Computed values

Task: estimate the PBEsol result for Bi2FeZr3Hf3 (P-62m, hexagonal).
Answer: density of states within about 0.4 eV of the Fermi level 0.911 states/eV per atom, shear modulus (Hill average) 62.63 GPa, Young's modulus (Hill average) 159.4 GPa, elastic constant C11 193.5 GPa, elastic constant C12 91.46 GPa and elastic constant C13 76.35 GPa

Task: estimate the HSE06 result for the (10-10) surface of LiF2H (R-3m) (5.2 Å film).
Answer: ionization potential 10.1 eV

Q: What does HSE06 give for Be2Ge2PSb2As (P1)?
A: The theoretical band gap is 0.7 eV.

Task: estimate the PBEsol result for ordered Zn2Si0.5Ge0.5O4 (I-4, tetragonal).
Answer: onset of strong absorption (10 per μm) 3.821 eV, reflectance at 589 nm 11.70 %, refractive index at 589 nm 2.040, extinction coefficient at 589 nm 0.000, refractive index at 193 nm 2.110 and extinction coefficient at 193 nm 0.445